Calculated properties

Q: What does ωB97M-V//PBE0-D3(BJ) give for the gas-phase reaction HfCl3(NEt2) → HfCl2(NEt2) + Cl (remark: not checked against measurements)?
A: The BDE_298 is 515.9 kJ mol⁻¹, the G(products) − G(reactants) at 298 K and 1 bar is 474 kJ mol⁻¹, the G(products) − G(reactants) at 500 K and 1 bar is 445 kJ mol⁻¹ and the G(products) − G(reactants) at 700 K and 1 bar is 415 kJ mol⁻¹.

Task: estimate the CCSD(T)//PBE0-D3(BJ) result for the gas-phase reaction Ga(OMe) → Ga + OMe (remark: not checked against measurements).
Answer: BDE_298 398.1 kJ mol⁻¹

Q: What does CCSD(T)//PBE0-D3(BJ) give for the gas-phase reaction Mo(iPrCp)2H2 → Mo(iPrCp)H2 + iPrCp (remark: not checked against measurements; a ground state's spin is unsure)?
A: The BDE_298 is 524.6 kJ mol⁻¹.

Task: estimate the CCSD(T)//PBE0-D3(BJ) result for the gas-phase reaction CrCl2 → CrCl + Cl (remark: a large T1 diagnostic).
Answer: BDE_298 386.5 kJ mol⁻¹

Task: estimate the r2SCAN-D4//PBE0-D3(BJ) result for the gas-phase reaction Ti(C5Me5)(OEt)3 → Ti(C5Me5)(OEt)2 + OEt (remark: not checked against measurements).
Answer: BDE_298 364.8 kJ mol⁻¹

Task: estimate the ωB97M(2)//PBE0-D3(BJ) result for the gas-phase reaction WCl5(NMe2) → WCl5 + NMe2 (remark: not checked against measurements; spin-orbit coupling is treated only roughly).
Answer: BDE_298 222.5 kJ mol⁻¹

Task: estimate the CCSD(T)//PBE0-D3(BJ) result for the gas-phase reaction AlH3(NEtMe2) → AlH3 + NEtMe2.
Answer: BDE_298 135.3 kJ mol⁻¹

Task: estimate the PBE0-D3(BJ) result for the gas-phase reaction PbI4 → PbI3 + I.
Answer: BDE_298 145.8 kJ mol⁻¹ and ΔS_rxn at 298 K and 1 bar 154 J/(mol K)

Q: What does PBE0-D3(BJ) give for the gas-phase reaction Ru(MeCp)(dmpd) → Ru(MeCp) + dmpd (dmpd: 2,4-dimethylpentadienyl) (remark: not checked against measurements)?
A: The BDE_298 is 496.0 kJ mol⁻¹ and the ΔS_rxn at 298 K and 1 bar is 224 J/(mol K).

Q: What does PBE0-D3(BJ) give for the gas-phase reaction Pt(dmae)2 → Pt(dmae) + dmae (dmae: 2-dimethylaminoethoxo) (remark: not checked against measurements)?
A: The BDE_298 is 490.5 kJ mol⁻¹ and the ΔS_rxn at 298 K and 1 bar is 255 J/(mol K).

Task: estimate the ωB97M-V//PBE0-D3(BJ) result for the gas-phase reaction CoCp(C2H4)2 → Co(C2H4)2 + Cp (remark: not checked against measurements; unsure, as CCSD(T) disagrees; spin-contaminated).
Answer: BDE_298 272.9 kJ mol⁻¹, G(products) − G(reactants) at 298 K and 1 bar 210 kJ mol⁻¹, G(products) − G(reactants) at 500 K and 1 bar 168 kJ mol⁻¹ and G(products) − G(reactants) at 700 K and 1 bar 126 kJ mol⁻¹

Q: What does r2SCAN-D4//PBE0-D3(BJ) give for the gas-phase reaction Si(NHEt)(NMe2)3 → Si(NMe2)3 + NHEt (remark: not checked against measurements)?
A: The BDE_298 is 400.7 kJ mol⁻¹.